Computed values

amorphous InGaZnO_x (In/Ga/Zn molar ratio 1/4/1), O atom (neighbours Ga at 1.88 Å (which has 4 O), Ga at 1.95 Å (5 O), Ga at 1.96 Å (4 O); 3.83 Å from the defect) at an O vacancy holding one H (charge +1; as H on metal; the missing O was bonded to 2 Ga and 1 Zn; nearest metals Ga at 1.7 Å, Ga at 2.2 Å, Zn at 2.7 Å, Ga at 2.9 Å and Ga at 3.5 Å) | r2SCAN ΔSCF (remark: not checked against measurements; a learned potential made the glass; without the cell's charged background, about 0.2 eV higher per unit of positive charge) | O 1s BE shift vs. mean O BE of the defect-free film 0.74 eV
WCl5 adsorbed on Si-terminated tetragonal WSi2(112) precovered with 5.6 I per nm², 1.24 nm² cell | r2SCAN+rVV10//rev-vdW-DF2 (remark: the same calculation in rev-vdW-DF2 missed its lab check on clean surfaces; the surface itself rearranges; the layer rearranges into a higher form than its reference, and a lower one may exist; the layer has a lower arrangement that the search missed; may include a further rebuilding of the surface) | chemisorption or physisorption energy (negative if bound) -0.73 eV
Ti-alloyed polar Pca2₁ Hf$_{0.5}$Zr$_{0.5}$O$_{2}$ with Ti on 12.5% of cation sites, (111) film at 0% biaxial strain, one quasi-random Hf14Zr14Ti4O64 cell, uniform polarization reversal with the polar and spacer layers swapping roles | DFT (PBEsol) (remark: not checked against measurements; another path to the same state is lower) | polarization switching barrier 56.5 meV per formula unit
reaction Al(CH3CH(CH2)CH3)2(iPr-amd)* → Al(CH3CH(CH2)CH3)(iPr-amd)* + CH3CH(CH2)CH3* on Al-terminated NiAl(100), iPr-amd: N,N'-diisopropylacetamidinate | rev-vdW-DF2 (remark: this method missed its lab check) | forward barrier E$_{a}$,fwd, referenced to the adsorbed reactant 0.56 eV | transition-state energy relative to the gas-phase reactant -1.50 eV
[GeCl(OH)$_{2}$]- (solvent: water), trigonal pyramidal, singlet | B3LYP-D4/C-PCM with no outer waters | bond distance d(O–H) for the H with the most positive atomic charge 0.970 angstrom | ZPE 68.4 kJ/mol | CN of Ge 3
substitutional fluorine on the sulfur sublattice of a suspended 2H-MoS$_{2}$ monolayer at 2% compressive biaxial strain | HSE06 hybrid DFT (remark: such values missed their lab check) | E(+/0) - E$_{VBM}$ 1.20 eV | E$_{CBM}$ - E(+/0) 1.30 eV | ε(+1/0) vs. vacuum -5.08 eV | E(0/−) - E$_{VBM}$ 2.32 eV | E$_{CBM}$ - E(0/−) 0.18 eV | ε(0/-1) vs. vacuum -3.96 eV
InAlP2 in P-4m2, interstitial Ni | r2SCAN meta-GGA | Q$_{Bader}$(Ni), q = +2 0.42 e | Q$_{Bader}$(Ni), q = +1 0.11 e | Q$_{Bader}$(Ni), q = 0 -0.16 e
TaN in Fm$\bar{3}$m, freestanding 1.32-nm-thick (100)-oriented thin film, 6 atomic layers, 300 K, current along [011] | r2SCAN meta-GGA (remark: not checked against measurements) | ballistic conductance per unit width at E − E$_{F}$ = -0.2 eV 20.9 G₀/nm | ballistic conductance per unit width at E − E$_{F}$ = -0.1 eV 21.2 G₀/nm | ballistic conductance per unit width at E − E$_{F}$ = +0.1 eV 20.4 G₀/nm | ballistic conductance per unit width at E − E$_{F}$ = +0.2 eV 20.2 G₀/nm